Task: estimate the MEAM (force field) result for B3 titanium nitride.
Answer: energy relative to the rock-salt phase 1752 meV/atom

Task: estimate the RPA@r2SCAN result for SrO [P63/mmc].
Answer: energy relative to the rock-salt phase 96.79 meV/atom

Task: estimate the RPA@r2SCAN result for quicklime [P63/mmc].
Answer: energy relative to the rock-salt phase 117.3 meV/atom

Q: What does PET-MAD-S 1.6 (machine-learned potential) give for B3 strontium telluride?
A: The energy relative to the rock-salt phase is 347.7 meV/atom.

Q: What does rigid-ion Morse (force field) give for NiAs-type barium oxide [P63/mmc] (started as P63/mmc)?
A: The energy relative to the rock-salt phase is 68.76 meV/atom.

Q: What does LAK give for magnesium oxide [Pm-3m] (remark: doubtful: it includes the strain energy of another functional's geometry)?
A: The energy relative to the rock-salt phase is 853.7 meV/atom.

Task: estimate the RPA@r2SCAN result for B2 cadmium oxide.
Answer: energy relative to the rock-salt phase 407.1 meV/atom